Simulation summary

ZnIn2Te4 (P-42m)
functional: r2SCAN+rVV10
formation enthalpy: -0.5 eV per atom

RbKNa2Br4 (P2/m)
functional: r2SCAN+rVV10
formation enthalpy: -1.9 eV per atom

Li2MgGeO4 (Pmn2_1)
functional: DFT (r2SCAN)
formation enthalpy: -2.4 eV per atom

anatase-type ZrO2
functional: DFT (r2SCAN)
formation enthalpy: -3.7 eV per atom
experiment: ZrO2 (phase not stated): formation enthalpy -1100.8 kJ/mol (298 K)

Hf6C2N3 (P-31m)
functional: DFT (r2SCAN)
formation enthalpy: -1.4 eV per atom

Ce2TiO5 (Pnma)
functional: r2SCAN+U
formation enthalpy: -3.7 eV per atom

Cr5Ga (Cmmm)
functional: DFT (r2SCAN)
formation enthalpy: 0.0 eV per atom

Cs2GeI2Br4 (I4/mmm)
functional: r2SCAN+rVV10
formation enthalpy: -1.2 eV per atom